| Formula | Symmetry | Case | Theory | Remark | Relaxation energy (charge 0, from the geometry of charge -1) [eV] | Huang Rhys factor (charge 0, from the geometry of charge -1) | Effective phonon energy (charge 0, along the 0/-1 configuration coordinate) [meV] | Relaxation energy (charge -1, from the geometry of charge 0) [eV] | Huang Rhys factor (charge -1, from the geometry of charge 0) | Effective phonon energy (charge -1, along the 0/-1 configuration coordinate) [meV] |
|---|---|---|---|---|---|---|---|---|---|---|
| gallium nitride | - | nearest-neighbor Cd_{Ga}–V_{Ga} pair, spin magnetic moments of 2 and 3 μB in charge states 0 and -1, respectively, metastable in charge state 0 | DFT-HSE06 | the same atoms are lower as another defect; may be a broken-symmetry spin state; the spin is unsure; such values missed their lab check | 0.53 | 13 | 33 | 0.41 | 10 | 30 |
| cubic yttrium oxide | Ia-3, no. 206 | vanadium substituting for yttrium, on Y bonded to 6 O at 2.28 Å on average, magnetization 2 μB per cell at charge 0 and 3 μB per cell at charge -1 | DFT-r2SCAN | such values missed their lab check | 1.18 | 21 | 52 | 1.13 | 22 | 46 |